CrCo2NaS4 (R-3m, #166) by DFT (r2SCAN) -> formation enthalpy -0.85 eV/atom
LuNaO2 (I4_1/amd, #141) by hybrid DFT (HSE06) -> formation enthalpy -2.87 eV/atom
Cs4SnF6 (Cm) by r2SCAN+rVV10 -> formation enthalpy -2.80 eV/atom
Fe2CuKS4 (Pc, #7) by DFT (r2SCAN) -> formation enthalpy -0.69 eV/atom